First-principles data

(100)-oriented orthorhombic sodium tetrafluoroborate surface, film 3.4 angstroms in thickness / r²SCAN+D4 (remark: doubtful: it includes the strain energy of another functional's geometry) / surface energy γ: 0.2 J/m2
CoCrFeO4 (Imma), Ni substituting for Fe, 1 in 4 / r²SCAN+rVV10 (remark: not the ground state) / mean density of states in a window of roughly ±0.4 eV centred on EF: 0.387 states/eV per atom / spin polarisation in the vicinity of the Fermi level: 8.98 % / total spin magnetic moment of the cell: 40.34 μ_B / largest on-site spin moment: 3.871 μ_B
tetragonal TiWRu3Co3 (P4mm), zirconium on the titanium site (ZrTi), 1 out of 4 / r²SCAN / mean density of states in a window of roughly ±0.4 eV centred on EF: 1.048 states/eV per atom
orthorhombic BaAg5Zn2 (Immm) / WC (remark: doubtful: it includes the strain energy of another functional's geometry) / enthalpy of formation: -0.1 eV atom⁻¹
monoclinic Y6BS5 (C2/m), neutral sulfur vacancy (VS) (site 1 of 3), 36-atom cell, μi = μi(pure element) / r²SCAN+SOC (remark: doubtful: it includes the strain energy of another functional's geometry) / energy of formation: 4.8 eV
delafossite copper aluminum oxide (R-3m), zirconium on the copper site (ZrCu), 1 out of 16 / r²SCAN (remark: doubtful) / largest on-site spin moment: 0.635 μ_B
tetragonal VMoNi8 (P4/m) / GGA-PBEsol / mean density of states in a window of roughly ±0.4 eV centred on EF: 1.217 states/eV per atom / G_VRH: 101.0 GPa / polycrystalline Young's modulus (Hill): 266.6 GPa / highest Γ-point phonon frequency of the simulation cell: 275.3 cm-1 / excess enthalpy over a mechanical mixture of I4/m MoNi4 and I4/m VNi4: 0.468 meV per atom / Voigt-Reuss-Hill Poisson ratio ν_VRH: 0.320
(11-20)-oriented trigonal ordered LiNbSe1.5S0.5 surface (P3m1), film 6.9 angstroms in thickness / r²SCAN / electron affinity (EA): 4.1 eV
tetragonal Ba4CaZn (P4/mmm) / r²SCAN+SOC / mean density of states in a window of roughly ±0.4 eV centred on EF: 1.318 states/eV per atom
orthorhombic ZrNbCN (Pmm2), neutral niobium vacancy (VNb) (next to 4 C and 2 N), 32-atom cell, μi = μi(pure element) / HSE (remark: doubtful: it includes the strain energy of another functional's geometry) / energy of formation: 4.6 eV
Cr3Si (Pm-3n) / vdW-DF-C09 / mean density of states in a window of roughly ±0.4 eV centred on EF: 0.673 states/eV per atom
hexagonal Y3IrNi2Al3 (P-62m) / GGA-PBEsol / C33: 138.1 GPa / C44: 52.15 GPa / Voigt-Reuss-Hill Poisson ratio ν_VRH: 0.354 / polycrystalline longitudinal elastic wave velocity vl: 4.792 km/s / transverse sound velocity vt of the polycrystalline aggregate: 2.279 km/s / Debye temperature derived from elastic moduli: 290.4 K
hexagonal Zr6AlAs2 (P-62m) / MS-B86bl / calculated Eg: 0.0 eV
Mn2Pd6Ag (C2/m) / HSE (remark: not the ground state) / net magnetization: 1.1 μB/atom
TaNb9C5 (P3m1) / r²SCAN+SOC / mean density of states in a window of roughly ±0.4 eV centred on EF: 0.378 states/eV per atom
tetragonal FeAl3Si2 (I4cm), neutral aluminum vacancy (VAl) (9-fold site), 24-atom cell, μi = μi(pure element) / r²SCAN+rVV10 / energy of formation: 1.3 eV
monoclinic La4PbGeI4 (C2/m) / MACE-MPA-0+D3(BJ) (machine-learned potential) / V/N: 37 Å³ per atom
tetragonal Al2WO6 (P42/mnm), vanadium on the tungsten site, 1 out of 4 / BEEF-vdW (remark: doubtful: it includes the strain energy of another functional's geometry) / ΔE_sub: 1.6 eV
hafnon (hafnium silicate), sodium on the hafnium site (NaHf), 1 out of 6 / r²SCAN / a: 6.573 Å / c-axis length: 6.069 Å / doped-site bond distance d_avg, averaged over the 8 nearest neighbours: 2.350 Å / relative change in volume per atom: 2.268 %
orthorhombic Y3AsP2O12 (C222) / GGA-PBEsol (remark: doubtful: the cell and its end members may not have kept one structure) / excess enthalpy over a mechanical mixture of P6222 YPO4 and P6222 YAsO4: 1.565 meV per atom
Ca6HfSe2S6 (Fm-3m) / LAK (remark: doubtful: it includes the strain energy of another functional's geometry) / excess enthalpy over a mechanical mixture of Fm-3m Ca6HfS8 and Fm-3m Ca6HfSe8: 16.37 meV per atom
rhombohedral AcCuF6 (R-3m) / GGA-PBEsol / C44: 39.44 GPa / largest on-site spin moment: 1.070 μ_B / Voigt-Reuss-Hill Poisson ratio ν_VRH: 0.321 / polycrystalline longitudinal elastic wave velocity vl: 4.951 km/s / transverse sound velocity vt of the polycrystalline aggregate: 2.544 km/s / Debye temperature derived from elastic moduli: 365.3 K
CrPd6Ga (P4/mmm), Co substituting for Pd (next to 4 Cr and 8 Pd), 1 in 24 / MACE-MPA-0 (machine-learned potential) / ΔE_sub: 0.6 eV
(110)-oriented cubic ScNbRuRh surface (F-43m), film 6.7 angstroms in thickness / GGA-PBEsol / work function: 4.3 eV
monoclinic In4GaAlSb6 (C2), tin on the indium site (SnIn) (site 1 of 4), 1 out of 12 / r²SCAN (remark: doubtful: the cells may differ in a second way, such as a distortion that only some of them made, so their differences needn't come from the stated change) / ΔE_sub: 0.3 eV
(100)-oriented tetragonal CaPdAuAg surface (I-4m2), film 6.3 angstroms in thickness / r²SCAN / work function: 3.5 eV
(110)-oriented tetragonal Zr2Ti2CrN5 surface (I4/mmm), film 4.4 angstroms in thickness / r²SCAN / average nearest-neighbor distance: 2.103 Å / film thickness t from the outermost nuclear positions: 2.335 Å / shortest interatomic distance: 2.047 Å
trigonal InYAl2N4 (P3m1), neutral interstitial indium (In_i), (0001) biaxial strain ε = +3% (indexed on the ordered crystal's axes), 32 atoms per cell / HSE / calculated largest eigenvalue gap in the neighborhood of the Fermi level: 0.542 eV / calculated energy separation between the highest filled and lowest empty states: 0.000 eV
Gd2CoAl4Ge2 (I4/mmm), (001) surface, 9.7 Å film / GGA-PBEsol / work function: 2.6 eV
Ca2PtAs2, film, in (001) orientation,, with a thickness of about 10 Å, orientation given in the ordered crystal's own axes / LDA / work function: 4.5 eV
rhombohedral NaScAg2Cl6 (R3), gold on the silver site (AuAg) (site 2 of 2), 1 out of 8 / PET-OMat-S+D3(BJ) (machine-learned potential) / ΔE_sub: 1.1 eV
orthorhombic Nb3W13 (Amm2) / GGA-PBEsol / enthalpy of formation: 0.0 eV atom⁻¹